Formula  System  Functional  Remark  Isotropic component of the aluminum-27 hyperfine interaction [MHz]  Axial part b of the aluminum-27 hyperfine interaction (A∥ = A_iso + 2b) [MHz]
sapphire (Al2O3)  H-Cl pair (H_i–Cl_O), charge +1, spin 1/2, about C1 symmetry, nucleus: Al with 5 O at 1.78 to 2.04 Å, 1 H at 1.83 Å and 1 Cl at 2.26 Å, 1.83 Å from the atom with the most spin  HSE06 hybrid DFT  this charge is never the stable one; the isotropic part lacks core polarization  -25.4  5.63
AlN  interstitial C (C_i), charge +1, spin 1/2, about Cs symmetry, nucleus: Al with 3 N at 1.85 to 1.86 Å and 1 C at 1.95 Å, 2.72 Å from the atom with the most spin, mean of 2 alike  PBEsol on HSE06 geometries  the isotropic part lacks core polarization  134  14.6